Calculated properties

crystal & case & theory & remark & result \\
\hline
amorphous indium gallium zinc oxide with an atomic ratio of In:Ga:Zn = 1:3:6 & O atom (bonded to 1 In and 3 Zn; 2.82 Å from the defect) at an O vacancy holding one H (charge +1; as H on metal; the missing O was bonded to 1 Ga and 3 Zn; nearest metals Zn at 1.6 Å, Ga at 2.3 Å, Zn at 2.5 Å, Ga at 3.0 Å and Zn at 3.2 Å) & LAK on r2SCAN geometries & such values missed their lab check; a learned potential made the glass & ¹⁷O NMR quadrupolar coupling parameter C_Q -2.34 MHz \\
amorphous In-Ga oxide (In:Ga = 2:1) & O atom (bonded to 2 In and 1 Ga at 1.84 to 2.18 Å), defect-free, quenched sample 6 & r²SCAN & such values missed their lab check; a learned potential made the glass; the sign means little, as η is near 1 & ¹⁷O NMR quadrupolar coupling parameter C_Q -3.92 MHz; EFG asymmetry parameter η 0.98 \\
amorphous indium gallium zinc oxide with an atomic ratio of In:Ga:Zn = 3:2:1 & O atom (bonded to 3 In; 3.25 Å from the defect) at an O vacancy holding two H (charge 0; as two H on metals; the missing O was bonded to 3 In and 1 Ga; nearest metals In at 2.1 Å, Ga at 2.2 Å, In at 2.4 Å, In at 2.4 Å and Ga at 3.7 Å) & LAK on r2SCAN geometries & such values missed their lab check; a learned potential made the glass & ¹⁷O NMR quadrupolar coupling parameter C_Q 4.32 MHz \\
In$_2$O$_3$ in the amorphous state & O atom (bonded to 4 In; 3.71 Å from the defect) at interstitial H (charge -1; as a hydroxyl; nearest metals In at 2.6 Å, In at 2.7 Å, In at 2.7 Å, In at 2.9 Å and In at 2.9 Å) & HSE06 on r2SCAN geometries & such values missed their lab check; a learned potential made the glass; metals trap two of the electrons, and in HSE06 such forms are almost never as stable as charge +1; includes a lasting rearrangement of the glass & ¹⁷O NMR quadrupolar coupling parameter C_Q -1.63 MHz \\
amorphous indium gallium zinc oxide with an atomic ratio of In:Ga:Zn = 4:1:1 & O atom (bonded to 3 In and 1 Zn; to 3 In without the defect; 3.19 Å from the defect) at an O vacancy (charge +2; the missing O was bonded to 3 In; nearest metals In at 2.3 Å, In at 2.5 Å, In at 2.8 Å, In at 3.0 Å and In at 3.1 Å) & LAK on r2SCAN geometries & such values missed their lab check; a learned potential made the glass & ¹⁷O NMR quadrupolar coupling parameter C_Q 2.90 MHz \\
amorphous In-Ga-Zn oxide (In:Ga:Zn = 1:1:2) & O atom (bonded to 1 In and 3 Zn at 1.90 to 2.17 Å), defect-free, quenched sample 8 & HSE06 on r2SCAN geometries & such values missed their lab check; a learned potential made the glass & ¹⁷O NMR quadrupolar coupling parameter C_Q -0.74 MHz \\
amorphous oxide of Ga and Zn in the atomic ratio 1:2 & O atom (bonded to 2 Ga and 1 Zn; 2.87 Å from the defect) at an O vacancy holding one H (charge -1; as H on metal; the missing O was bonded to 1 Ga and 2 Zn; nearest metals Zn at 1.5 Å, Ga at 1.6 Å, Zn at 1.9 Å, Ga at 3.2 Å and Zn at 3.2 Å) & HSE06 on r2SCAN geometries & such values missed their lab check; a learned potential made the glass; metals trap two of the electrons, and in HSE06 such forms are almost never as stable as charge +1 & ¹⁷O NMR quadrupolar coupling parameter C_Q 4.07 MHz \\
amorphous oxide of Ga and Zn in the atomic ratio 5:1 & O atom (bonded to 3 Ga; 2.60 Å from the defect) (the higher in coupling of 2 such) at an O vacancy with one H 2.4 Å away (charge -1; as H on metal; the missing O was bonded to 2 Ga and 1 Zn; the metals nearest to the vacant site are Ga at 1.5 Å, Zn at 1.7 Å, Ga at 2.1 Å, Ga at 2.6 Å and Ga at 2.9 Å) & r²SCAN & such values missed their lab check; a learned potential made the glass; metals trap two of the electrons & ¹⁷O NMR quadrupolar coupling parameter C_Q 6.30 MHz; EFG asymmetry parameter η 0.38 \\